tetragonal BaPdTe (barium palladium telluride) (I41md, No. 109) by r2SCAN with spin–orbit coupling (remark: The undoped crystal's own electrons and holes change the coefficient by 10 μV/K or more up to 10¹⁸ per cm³ at 600 K and up to 10¹⁹ at 900 K, and the second set's often at heavier doping and lower temperature too. Those values hang on the gap, and on giving electrons and holes the same relaxation time. r2SCAN usually makes a gap too narrow. HSE06 gives these bands a gap of 1.08 eV) → electrical conductivity per relaxation time σ/τ of the undoped material at 300 K 2e-05 ×10¹⁸ per Ω m s
tetragonal intermetallic CrMn3Ni12 (P4/mmm, No. 123) by r2SCAN with spin–orbit coupling → orbital moment per Cr atom (M ∥ c) 0.010 μ_B, μ_orb of Cr (spins ∥ a) 0.009 μ_B
monoclinic Sr2PuBr6 (strontium plutonium bromide) (C2/m, No. 12) by r2SCAN+rVV10 shifted to the HSE06 gap → E_onset (direct absorption, α = 10/μm) 2.05 eV
KNa2IrCl6 (R3), 193Ir Mössbauer spectrum by r2SCAN+rVV10 → Mössbauer quadrupole splitting of iridium 0.07 mm/s, electric field gradient Vzz at Ir 0.45 ×10²¹ V/m², (Vxx − Vyy)/Vzz at the Ir site 0.00
tetragonal CuHg2BS4 (I-4, No. 82) by GW (G0W0 from r2SCAN) → computed direct band gap 1.10 eV, computed band gap with SOC 1.09 eV, computed direct gap Eg,dir with spin-orbit coupling included 1.09 eV
orthorhombic ordered Ta0.5Nb0.5Co3 (Pmm2, No. 25) by r2SCAN with spin–orbit coupling → μ_orb of Ta (spins ∥ a) -0.004 μ_B, μ_orb of Nb (spins ∥ a) 0.002 μ_B
glassy Se0.64Sb0.3As0.06 by r2SCAN with HSE06's shift → computed optical band gap Eg from the Tauc plot 1.533 eV, refractive index n at λ = 1550 nm 3.043
orthorhombic intermetallic Y4Pd3Au (Pmm2, No. 25) by r²SCAN → electric field gradient Vzz at Au -18.0 ×10²¹ V/m², (Vxx − Vyy)/Vzz at the Au site 0.78, magnitude of e²qQ/h at the Au site 239 MHz, highest NQR transition frequency for Au 131 MHz
orthorhombic MnPdRhS4 (manganese palladium rhodium sulfide) (Imma, No. 74) by r2SCAN with spin–orbit coupling → μ_orb of Pd (spins ∥ a) 0.028 μ_B, orbital moment μL of Pd for b-axis magnetisation 0.042 μ_B, orbital moment μL of Rh for b-axis magnetisation 0.005 μ_B
trigonal W2MoSe4S2 (P3m1, No. 156) by r2SCAN with spin–orbit coupling → spin-splitting energy ΔE (VB) 470 meV
antiperovskite Ca3BiN (Pm-3m, No. 221), C on the N site by r2SCAN with HSE06 band edges → (+/0) level relative to the valence band maximum 0.04 eV
RbPrTe4 (P4/nbm) by r2SCAN+rVV10 and r2SCAN → effective mass of the electron polaron 0.54 m_0
Fe3Ir3Si2 (R3m) by r2SCAN with spin–orbit coupling → magnetocrystalline anisotropy constant 0.054 MJ/m³, magnetocrystalline anisotropy (MCA) 0.011 meV per magnetic atom
anatase TiO2 (I41/amd), Al on Ti's site, in the growth that favours it most by r2SCAN with HSE06 band edges → E_form (EF at midgap) 0.93 eV
Zr3Ti2Au3 (P63/mcm) by r²SCAN → electric field gradient Vzz at Au 20.7 ×10²¹ V/m², (Vxx − Vyy)/Vzz at the Au site 0.51, magnitude of e²qQ/h at the Au site 274 MHz, highest NQR transition frequency for Au 143 MHz
Ga3AlO6 (R-3), Mg on Ga's site, site 6c at 0 0 0.18, in the growth that favours it most by r2SCAN with HSE06 band edges → E_form (EF at midgap) 0.68 eV
cubic intermetallic Ba12Zn6Al (Im-3, No. 204) by r²SCAN → magnitude of e²qQ/h at the Zn site 9.50 MHz, highest NQR transition frequency for Zn 2.55 MHz, electric field gradient Vzz at Al 0.00 ×10²¹ V/m²
tetragonal Ag2HgGeS4 (I-42m, No. 121), neutral Hg vacancy, under mercury-rich conditions by r²SCAN (remark: ends as Ag on Hg's site beside a vacancy of Ag) → ΔM_tot 0.0 μ_B
monoclinic TeSe5 (C2, No. 5) by r2SCAN with spin–orbit coupling (remark: The undoped crystal's own electrons and holes change the coefficient by 10 μV/K or more up to 10¹⁸ per cm³ at 900 K, and the second set's often at heavier doping and lower temperature too. Those values hang on the gap, and on giving electrons and holes the same relaxation time. r2SCAN usually makes a gap too narrow. HSE06 gives these bands a gap of 1.30 eV) → S (undoped, 600 K) -118 μV/K, S (undoped, 900 K) 20 μV/K
VRh4Ge2 (R-3m) by r²SCAN → magnitude of e²qQ/h at the Ge site 3.58 MHz, highest NQR transition frequency for Ge 0.596 MHz
Cu2AuIn (Pmmn) by r²SCAN → electric field gradient Vzz at Au 1.88 ×10²¹ V/m², (Vxx − Vyy)/Vzz at the Au site 0.54
Cs2NiF6 (Fm-3m), holes by HSE06 with spin–orbit coupling (remark: The holes are so heavy that they may hop rather than move in bands, which the calculation assumes) → highest power factor normalised by the relaxation time at 300 K 11 ×10¹⁰ W/(m K² s), highest power factor normalised by the relaxation time at 600 K 13 ×10¹⁰ W/(m K² s), highest power factor normalised by the relaxation time at 900 K 12 ×10¹⁰ W/(m K² s)
tetragonal intermetallic Nb2AuAl (P4/mmm, No. 123) by r²SCAN → (Vxx − Vyy)/Vzz at the Nb site 0.59, electric field gradient Vzz at Au -23.3 ×10²¹ V/m², (Vxx − Vyy)/Vzz at the Au site 0.00
Rb2AuBr5 (I4mm) by r2SCAN+rVV10 shifted to the HSE06 gap → n at 589 nm 1.53